First-principles data

- Bi₂SeS₃ [Cmc2₁]: HSE06 calculated bandgap 1.65 eV
- RbKSn₂O₃ [P2₁3]: r2SCAN+rVV10 bulk modulus K 28 GPa
- Na₁₅SrO(CN₂)₇(OH) [Cm]: r2SCAN+rVV10 shear modulus of elasticity 24 GPa, Young's modulus of elasticity 61 GPa
- Si₁₆O₃₁ [C2]: r2SCAN+rVV10 E_form -2.97 eV/atom
- Ti₂W₂C₃N [P6₃/mmc]: r²SCAN volume 10.0 Å³/atom
- GeSi₄H₂Cl [C2/m]: r2SCAN+rVV10 calculated bandgap 1.45 eV
- CdAlBS4 [I-4]: r2SCAN+rVV10 shear modulus of elasticity 26 GPa, Young's modulus of elasticity 69 GPa
- MnAl7Nb8O31F [Cm], (20-3) surface: r²SCAN (remark: may be polar) E_surf 1.06 J/m^2
- (111)-oriented ReCoP surface [Pnma]: r²SCAN E_surf 2.16 J/m^2
- Na₇AgTe₄ [P4̄3m]: r2SCAN+rVV10 density 3.57 g/cm3, E_hull (compound itself excluded from the hull) 34 meV/atom, E_coh per atom 2.71 eV/atom
- La₄Rh₂Au [I4̄2d]: r2SCAN+rVV10 E_form -0.72 eV/atom
- WMn₄Sn₄ [C2/m]: r²SCAN (remark: the magnetic order is undecided) maximum local magnetic moment 3.89 μB, μ_0M_s 0.04 T, magnitude of the spin polarization at the Fermi level 33 %, energy of the lowest non-ferromagnetic order relative to the ferromagnetic state -47 meV per magnetic atom
- SiO₂ [Ia3̄]: r²SCAN total magnetic moment per atom 0.00 μB per atom
- Ca₆Ni₈Cu₈Si₇H [Fm3̄m]: r²SCAN volume 13.8 Å³/atom
- Ti₂PbB₂ [P6̄m2]: GGA-PBEsol volume 13.0 Å³/atom
- Mo6Ga2Ge7 [R-3]: r²SCAN density 7.93 g/cm3, E_coh per atom 4.38 eV/atom, DOS at the Fermi level 0.373 per eV per atom
- (001)-oriented Ti₂Ir₃Ga surface [C2/m]: GGA-PBEsol E_surf 2.29 J/m^2
- Ti₂Ir₃Al [C2/m]: r²SCAN bulk modulus K 245 GPa
- In4Al5As9 [I-4m2], start: r²SCAN, carriers: holes: G0W0 from r2SCAN, with spin-orbit coupling where it matters, at 300 K DOS mass of holes m_dh from G0W0 quasiparticle bands 0.50 m_e
- AgAlSi2O6 [C2/c]: HSE06 calculated bandgap 4.87 eV
- (100)-oriented RhBe surface [Pm3̄m]: r²SCAN E_surf 2.43 J/m^2
- SrCa₂Te₂I₂ [R3̄m], sodium-on-strontium substitution (NaSr): r2SCAN+rVV10, against HSE06's band edges acceptor ionisation energy (E_A − E_V) 0.40 eV, depth of the defect's deepest level from the nearer band edge 0.40 eV, peak emission energy E_em of the defect 2.31 eV, classical capture barrier 4.91 eV
- CsPd₂Pt₄Si₄ [I4/mmm]: r²SCAN E_form -0.62 eV/atom
- Mn₄N₃ [Cmmm]: r²SCAN E_form -0.56 eV/atom